We ran HSE06 ΔSCF on r2SCAN+rVV10 geometries on a surface Y atom (bonded to 5 O, and to 2 O of the adsorbate; 1.4 Å below the adsorbate-free surface's top heavy atom) beside reacted acetylacetone (enol) (split into C5H7O2 (on Y) and H (on O)) on fluorinated bixbyite Y2O3(111), with 3.1 bridging F per nm² (coverage 0.52 per nm²) (remark: its lab check passed, but had no case like this; other products may be lower; less sure for a transition metal in a compound) and found that its Y 3d5/2 chemical shift referenced to the substrate's own Y 3d5/2 line is 0.53 eV.